Calculated properties

ωB97M-V//ωB97X-D3(BJ) predicts that dissociative electron capture by gaseous CFClBrI to give CFClI + Br⁻ (remark: not checked against measurements) has a thermodynamic threshold energy at 0 K of -0.78 eV.
r2SCAN-D4//ωB97X-D3(BJ) gives the gas-phase dissociative ionization e⁻ + MoO(NMe2) → MoO + NMe2⁺ + 2 e⁻ (remark: not checked against measurements; a ground state's spin is unsure; the ion is taken intact, though it has a lower isomer) a thermodynamic threshold energy at 0 K of 12.11 eV.
CCSD(T)//ωB97X-D3(BJ) gives the gas-phase dissociative electron attachment e⁻ + MoO(NH2) → MoO + NH2⁻ (remark: not checked against measurements; some of this molecule's thresholds have a large triples correction) a thermodynamic threshold energy at 0 K of 3.33 eV.
CCSD(T)//ωB97X-D3(BJ) gives the gas-phase dissociative electron attachment e⁻ + Sn(vinyl)2 → Sn(vinyl) + C2H3⁻ (remark: not checked against measurements) a thermodynamic threshold energy at 0 K of 2.15 eV.